Simulation summary

AcOF (P4/nmm) by r2SCAN → net moment 0.00 μB/atom
Al₂SiCN₂ (Cmc2₁) by r2SCAN → energy of formation -1.10 eV/atom
HfW₂O₈ (C2/c) by r2SCANh → energy of formation -2.67 eV/atom
Ba4As3 (I-43d) by HSEsol → energy of formation -1.21 eV/atom
MnMo₂O₄ (R3̄m) by r2SCAN+U → density 5.88 g/cm³, energy above competing phases -40 meV/atom
Bi2FeAlO6 (C2/m) by PBEsol → energy of formation -1.69 eV/atom
Li₃Sb (Fm3̄m) by HSE06 → computed band gap 1.19 eV; vs lab value: band gap = 1.25 eV (β)
LiV2O4 (Fd-3m) by r2SCAN+rVV10 → energy of formation -2.65 eV/atom
Li₂SiS₃ (Cmc2₁) by r2SCANh → volume 19.5 Å³/atom
gamma-Be₂(BO₃)F by HSE06 → computed band gap 8.22 eV
MnSbF₈ (C2/m) by r2SCAN+U+rVV10 → density 4.30 g/cm³, energy above competing phases 30 meV/atom
LuCuSe₂ (P3m1) by HSE06 → computed least direct gap 2.46 eV
Cs3Au2N3 (P-3m1) by HSE06 → computed least direct gap 2.98 eV
KCu₂F₅ (C2/c) by r2SCAN → density 3.88 g/cm³, energy above competing phases 33 meV/atom, cohesive energy 3.78 eV/atom
MnSnCl₄ (Fdd2) by r2SCAN+U → net moment 0.00 μB/atom
BaSO₃ (P2₁/m) by HSE06 → energy of formation -2.25 eV/atom; vs lab value: formation enthalpy = -282.5 kcal/mol (298 K)